Simulation summary

NiAs-type MgSe [P63/mmc]
functional: Boltzmann equation in r²SCAN+rVV10
relative coherence contribution to the lattice thermal conductivity at 300 K (BTE, r2SCAN): 3.00 %
max-to-min anisotropy ratio of the phonon thermal conductivity at 300 K from r²SCAN BTE calculations: 1.45
smallest principal value of the lattice thermal conductivity tensor at 300 K from the Boltzmann transport equation with r²SCAN: 4.69 W m⁻¹ K⁻¹
mean relative phonon linewidth at 300 K (BTE, r2SCAN): 2.57 %
average lattice thermal conductivity at 300 K (r2SCAN+rVV10): 5.39 W m⁻¹ K⁻¹

β-dialuminium titanium pentaoxide
functional: Boltzmann equation in r²SCAN
relative coherence contribution to the lattice thermal conductivity at 300 K (BTE, r2SCAN): 6.70 %
mean relative phonon linewidth at 300 K (BTE, r2SCAN): 2.42 %

Ga2CS [I-42d, tetragonal]
functional: Boltzmann equation in r²SCAN
relative coherence contribution to the lattice thermal conductivity at 300 K (BTE, r2SCAN): 0.68 %
max-to-min anisotropy ratio of the phonon thermal conductivity at 300 K from r²SCAN BTE calculations: 1.39
smallest principal value of the lattice thermal conductivity tensor at 300 K from the Boltzmann transport equation with r²SCAN: 21.11 W m⁻¹ K⁻¹
mean relative phonon linewidth at 300 K (r2SCAN): 0.6 %
r²SCAN-calculated mean κ_ph at 300 K: 23.82 W m⁻¹ K⁻¹

ZrHfS6 [Pm, monoclinic]
functional: Boltzmann equation in r²SCAN+D4
relative coherence contribution to the lattice thermal conductivity at 300 K (BTE, r2SCAN): 1.03 %
Tr(κ_L)/3 at 300 K from DFT (r2SCAN) and the Boltzmann transport equation: 11.14 W m⁻¹ K⁻¹
r2SCAN+vdW average phonon linewidth-to-frequency ratio at 300 K: 1.3 %
smallest principal value of the lattice thermal conductivity tensor at 300 K from the Boltzmann transport equation with r²SCAN: 1.34 W m⁻¹ K⁻¹
κ_L,max/κ_L,min (r2SCAN+vdW, 300 K): 16.3

LaCN2Br [P21/m, monoclinic]
functional: Boltzmann equation in r²SCAN
relative coherence contribution to the lattice thermal conductivity at 300 K (BTE, r2SCAN): 4.51 %
max-to-min anisotropy ratio of the phonon thermal conductivity at 300 K from r²SCAN BTE calculations: 1.45
smallest principal value of the lattice thermal conductivity tensor at 300 K from the Boltzmann transport equation with r²SCAN: 2.99 W m⁻¹ K⁻¹
mean relative phonon linewidth at 300 K (BTE, r2SCAN): 1.77 %
Tr(κ_L)/3 at 300 K from DFT (r2SCAN) and the Boltzmann transport equation: 3.77 W m⁻¹ K⁻¹

antifluorite diberyllium carbide
functional: Boltzmann equation in r²SCAN+rVV10
relative coherence contribution to the lattice thermal conductivity at 300 K (BTE, r2SCAN): 0.69 %
max-to-min anisotropy ratio of the phonon thermal conductivity at 300 K from r²SCAN BTE calculations: 1.00
smallest principal value of the lattice thermal conductivity tensor at 300 K from the Boltzmann transport equation with r²SCAN: 110.95 W m⁻¹ K⁻¹
mean relative phonon linewidth at 300 K (BTE, r2SCAN): 0.45 %
Tr(κ_L)/3 at 300 K from DFT (r2SCAN) and the Boltzmann transport equation: 110.95 W m⁻¹ K⁻¹
experimental value: thermal conductivity = 21 W/(m K) (CaF2 type)

AlGaN2 [P3m1, trigonal]
functional: Boltzmann equation in r²SCAN
relative coherence contribution to the lattice thermal conductivity at 300 K (BTE, r2SCAN): 0.00 %
max-to-min anisotropy ratio of the phonon thermal conductivity at 300 K from r²SCAN BTE calculations: 1.61
smallest principal value of the lattice thermal conductivity tensor at 300 K from the Boltzmann transport equation with r²SCAN: 132.65 W m⁻¹ K⁻¹
mean relative phonon linewidth at 300 K (BTE, r2SCAN): 0.30 %
r²SCAN-calculated mean κ_ph at 300 K: 186.3 W m⁻¹ K⁻¹

InAlSb2 [P-4m2]
functional: Boltzmann equation in r²SCAN
relative coherence contribution to the lattice thermal conductivity at 300 K (BTE, r2SCAN): 0.21 %
max-to-min anisotropy ratio of the phonon thermal conductivity at 300 K from r²SCAN BTE calculations: 1.29
smallest principal value of the lattice thermal conductivity tensor at 300 K from the Boltzmann transport equation with r²SCAN: 14.25 W m⁻¹ K⁻¹
mean relative phonon linewidth at 300 K (BTE, r2SCAN): 0.51 %
Tr(κ_L)/3 at 300 K from DFT (r2SCAN) and the Boltzmann transport equation: 17.05 W m⁻¹ K⁻¹

Sn3Fe2CdCu6S12 [I-4, tetragonal]
functional: Boltzmann equation in r²SCAN
relative coherence contribution to the lattice thermal conductivity at 300 K (BTE, r2SCAN): 4.26 %
mean relative phonon linewidth at 300 K (BTE, r2SCAN): 2.71 %

cubic boron monoarsenide
functional: Boltzmann equation in r²SCAN+rVV10
relative coherence contribution to the lattice thermal conductivity at 300 K (BTE, r2SCAN): 0.04 %
max-to-min anisotropy ratio of the phonon thermal conductivity at 300 K from r²SCAN BTE calculations: 1.00
smallest principal value of the lattice thermal conductivity tensor at 300 K from the Boltzmann transport equation with r²SCAN: 1432.56 W m⁻¹ K⁻¹
r2SCAN+vdW average phonon linewidth-to-frequency ratio at 300 K: 0.0 %
Tr(κ_L)/3 at 300 K from DFT (r2SCAN) and the Boltzmann transport equation: 1432.56 W m⁻¹ K⁻¹
experimental value: thermal conductivity = 1260 W/(m K) (zincblende, single crystal, 298 K, isotopically pure 10B, highest of many spots, time-domain thermoreflectance)

Na5InS4 [P21/m]
functional: Boltzmann equation in r²SCAN+rVV10
relative coherence contribution to the lattice thermal conductivity at 300 K (BTE, r2SCAN): 30.46 %
max-to-min anisotropy ratio of the phonon thermal conductivity at 300 K from r²SCAN BTE calculations: 1.16
smallest principal value of the lattice thermal conductivity tensor at 300 K from the Boltzmann transport equation with r²SCAN: 0.97 W m⁻¹ K⁻¹
mean relative phonon linewidth at 300 K (BTE, r2SCAN): 5.66 %
Tr(κ_L)/3 at 300 K from DFT (r2SCAN) and the Boltzmann transport equation: 1.06 W m⁻¹ K⁻¹

alpha-strontium metasilicate [C2/c, monoclinic]
functional: Boltzmann equation in r²SCAN
relative coherence contribution to the lattice thermal conductivity at 300 K (BTE, r2SCAN): 11.35 %
κ_L,max/κ_L,min (r2SCAN, 300 K): 1.41
lattice thermal conductivity along the least conductive direction at 300 K (r2SCAN): 2.63 W m⁻¹ K⁻¹
mean relative phonon linewidth at 300 K (r2SCAN): 2.2 %
Tr(κ_L)/3 at 300 K from DFT (r2SCAN) and the Boltzmann transport equation: 3.00 W m⁻¹ K⁻¹

ZnBa2As2 [Ibam, orthorhombic]
functional: Boltzmann equation in r²SCAN
relative coherence contribution to the lattice thermal conductivity at 300 K (BTE, r2SCAN): 8.29 %
max-to-min anisotropy ratio of the phonon thermal conductivity at 300 K from r²SCAN BTE calculations: 1.53
smallest principal value of the lattice thermal conductivity tensor at 300 K from the Boltzmann transport equation with r²SCAN: 1.15 W m⁻¹ K⁻¹
mean relative phonon linewidth at 300 K (r2SCAN): 2.6 %
r²SCAN-calculated mean κ_ph at 300 K: 1.44 W m⁻¹ K⁻¹

Ba3Si2As4 [C2/c]
functional: Boltzmann equation in r²SCAN
relative coherence contribution to the lattice thermal conductivity at 300 K (BTE, r2SCAN): 12.51 %
max-to-min anisotropy ratio of the phonon thermal conductivity at 300 K from r²SCAN BTE calculations: 1.46
smallest principal value of the lattice thermal conductivity tensor at 300 K from the Boltzmann transport equation with r²SCAN: 0.97 W m⁻¹ K⁻¹
mean relative phonon linewidth at 300 K (BTE, r2SCAN): 2.09 %
r²SCAN-calculated mean κ_ph at 300 K: 1.14 W m⁻¹ K⁻¹

SnAlCuS4 [Imma, orthorhombic]
functional: Boltzmann equation in r²SCAN
relative coherence contribution to the lattice thermal conductivity at 300 K (BTE, r2SCAN): 4.18 %
max-to-min anisotropy ratio of the phonon thermal conductivity at 300 K from r²SCAN BTE calculations: 1.11
smallest principal value of the lattice thermal conductivity tensor at 300 K from the Boltzmann transport equation with r²SCAN: 5.92 W m⁻¹ K⁻¹
mean relative phonon linewidth at 300 K (BTE, r2SCAN): 2.44 %
Tr(κ_L)/3 at 300 K from DFT (r2SCAN) and the Boltzmann transport equation: 6.26 W m⁻¹ K⁻¹

Nb2S9 [P-1, triclinic]
functional: Boltzmann equation in r²SCAN+rVV10
relative coherence contribution to the lattice thermal conductivity at 300 K (BTE, r2SCAN): 6.41 %
max-to-min anisotropy ratio of the phonon thermal conductivity at 300 K from r²SCAN BTE calculations: 7.47
smallest principal value of the lattice thermal conductivity tensor at 300 K from the Boltzmann transport equation with r²SCAN: 0.78 W m⁻¹ K⁻¹
mean relative phonon linewidth at 300 K (BTE, r2SCAN): 1.49 %
Tr(κ_L)/3 at 300 K from DFT (r2SCAN) and the Boltzmann transport equation: 2.61 W m⁻¹ K⁻¹